Computed values

Pd$_{5}$CuAl$_{6}$ (P2/m), neutral H interstitial, 24-atom cell by vdW-DF-cx -> DOS within ~0.4 eV of E$_{F}$ 0.247 states/eV per atom
Ta$_{2}$WMoS$_{8}$ (Imm2), substitutional P impurity at the S site (site 3 of 4), 1 in 16 by DFT-r2SCAN -> DOS within ~0.4 eV of E$_{F}$ 0.318 states/eV per atom